{"compound": "Si2Y2Zr", "space_group": "P4/mbm", "method": "r2SCAN", "formation energy [eV per atom]": -0.8}